surface decomposition of CH₂CHCHCH₂* to CH₂CHCHCH* + H* on the Al termination of Ni₂Al₃(10-11) | rev-vdW-DF2 (remark: not checked against measurements) | energy of reaction with all species adsorbed separately: 0.45 eV
otherwise clean germanium (001)-(2×1) surface, reaction SnH2* → SnH* + H* (decomposition of an adsorbed fragment; the group's H moves to a surface Ge atom that is two bonds from its site) bridging the two atoms of one dimer (Ge and Ge), surface supercell of 2.56 nm² | HSE06-D3(BJ)//r2SCAN+rVV10 (remark: not checked against measurements) | reaction energy (ΔE_rxn): -1.02 eV